First-principles data

- FeCoNi (I4mm), Al substituting for Fe, 1 in 9: DFT (PBE) a 2.494 Å, unit cell dimension c 10.81 Å, ⟨dNN⟩ (dopant site, 12-fold coordination) 2.546 Å, change in average atomic volume 0.095 %
- Co₂NiSi₆ (P3̄m1): DFT (PBEsol) average DOS within approximately ±0.4 eV of the Fermi level 0.246 states/eV per atom